First-principles data

At the r2SCAN level, intermetallic Mg5Ag6Sn in Cmmm, #65 shows a Mg–Ag nearest-neighbor distance of 2.80 angstrom and an Ag–Sn nearest-neighbor distance of 2.95 angstrom. According to r2SCAN+U, Ba3Fe2O5Br2 in I2_13, #199 has a 4p orbital population per Br atom (occupied states) of 5.8 and an occupied Br 4p band center relative to the valence band maximum of -2.41 eV. According to r2SCAN, YNi4CuSn2 in R-3m has an interband contribution to ε_2 at 0.5 eV of 95, an interband contribution to ε_2 at 0.75 eV of 45, an interband contribution to ε_2 at 1 eV of 26, an interband contribution to ε_2 at 1.25 eV of 22, an interband contribution to ε_2 at 1.5 eV of 17 and an interband contribution to ε_2 at 2 eV of 15. At the r2SCAN level, intermetallic Li7Sn2 in Cmmm, #65 shows a bulk modulus B_0 of 29 GPa. At the r2SCAN level, intermetallic ZrPd2Zn3 in P4mm, #99 shows a reflectivity (450 nm) of 44 %, a reflectivity (550 nm) of 53 %, a reflectivity (633 nm) of 60 % and a reflectivity (650 nm) of 61 %. At the HSE06 level, rubidium strontium cerium oxide (Rb3SrCe2O6) in C2/m, #12 shows a theoretical energy gap of 0.57 eV. At the r2SCAN level, intermetallic Zr2Ti5Ni2Al in P4/mbm, #127 shows a perceptual lightness L* of 81, a CIELAB a* of 0.00, a colour coordinate b* of 4 and a C* of 4. At the r2SCAN level, Sr(BH4)2 in Pbcn, #60 shows an electron effective mass m* of 1.10 mₑ. At the r2SCAN level, intermetallic Sr2MgAl2 in Immm, #71 shows an unscreened intraband plasma energy of 3.89 eV, a smallest principal Drude plasma energy ħω_p of 2.32 eV, a lowest plasmon energy ħω_pl of 10.17 eV, a Q_LSP (−ε′/ε″) at 633 nm of 0.70, a solar absorptivity of the opaque material of 37 % and a luminous transmittance of a 10 nm thick film of 42 %. According to r2SCAN, TiGaGe in Cmcm has a perceptual lightness L* of 78, a CIELAB a* of -3, a colour coordinate b* of 2 and a C* of 3. At the r2SCAN level, intermetallic Ti2RuZn in P4/mmm, #123 shows an unscreened intraband plasma energy of 3.29 eV, a smallest principal Drude plasma energy ħω_p of 3.04 eV, a lowest plasmon energy ħω_pl of 14.76 eV, a solar absorptivity of the opaque material of 43 %, a luminous transmittance of a 10 nm thick film of 14 % and a bandwidth of hyperbolic dispersion of 0.00 eV. At the r2SCAN level, barium platinum aluminum arsenide (Ba2Pt6AlAs) in R-3m, #166 shows a bulk modulus B_0 of 113 GPa. According to r2SCAN+rVV10, PaI4 in C2/c has a distance to the convex hull of 14 meV/atom, an E_coh of 3.64 eV atom⁻¹, a calculated density of 5.45 g/cm^3 and a formation energy with SOC of -1.095 eV atom⁻¹. At the r2SCAN level, intermetallic Hf4MnFe3 in P4/mmm, #123 shows a single-crystal elastic constant C11 of 240 GPa, a single-crystal elastic constant C12 of 58.9 GPa, a single-crystal elastic constant C13 of 69.2 GPa, a single-crystal elastic constant C33 of 242 GPa, a single-crystal elastic constant C44 of 63.8 GPa and a single-crystal elastic constant C66 of 69.0 GPa. At the r2SCAN+U level, K3UGe2O8 in P-3m1, #164 shows a 4s orbital population per Ge atom (occupied states) of 0.6, an occupied Ge 4s band center relative to the valence band maximum of -7.13 eV, a 4p orbital population per Ge atom (occupied states) of 1.0, an occupied Ge 4p band center relative to the valence band maximum of -3.85 eV, a 2p orbital population per O atom (occupied states) of 4.9 and an occupied O 2p band center relative to the valence band maximum of -2.42 eV. At the r2SCAN+U level, CuPd2O5 in C2/c shows a mean combined spin moment of each Cu atom and the polarization it induces of 1 μ_B. At the r2SCAN level, intermetallic Er5NiPb3 in P6_3/mcm, #193 shows a resistivity × MFP, worst axis of 35.2 ×10⁻¹⁶ Ω m². At the r2SCAN level, lanthanum magnesium gold germanide (LaMg2AuGe) in I4mm, #107 shows a 4s orbital population per Ge atom (occupied states) of 1.5, a mean energy of the filled germanium 4s states measured from the Fermi level of -8.45 eV, a 4p orbital population per Ge atom (occupied states) of 3.7 and a mean energy of the filled germanium 4p states measured from the Fermi level of -2.21 eV. At the r2SCAN level, intermetallic ZrTi2Pd3 in P4/mmm, #123 shows an electronic density of states at the Fermi level N(E_F) of 0.83 per eV per atom. At the r2SCAN level, intermetallic ScCo5Al4 in P4/mmm, #123 shows a maximum integrated spin magnetization within an atomic sphere of 0.80 μ_B. According to r2SCAN, Cu2MnCr3S8 in Pmna has a ΔE_f of -0.88 eV atom⁻¹. According to r2SCAN shifted to the HSE06 gap, Li3PuO4 in I4/mmm has an ordinary refractive index at 589 nm of 2.05 and a refractive index n in the crystallographic c direction at λ = 589 nm of 2.17. At the r2SCAN+rVV10 level, platinum aluminum telluride (PtAlTe4) in C2/m, #12 shows a small-sphere absorption in water over the 400–700 nm range of 17 μm²/μm³ and a small-sphere absorption in water over the 700–1350 nm range of 4.2 μm²/μm³. At the r2SCAN+rVV10 level, lanthanum zinc antimonide (LaZn2Sb2) in P-3m1, #164 shows a single-crystal elastic constant C11 of 92.4 GPa, a single-crystal elastic constant C12 of 48.8 GPa, a single-crystal elastic constant C13 of 44.8 GPa, a single-crystal elastic constant C33 of 88.8 GPa, a single-crystal elastic constant C44 of 32.0 GPa and a single-crystal elastic constant C14 of 13.9 GPa.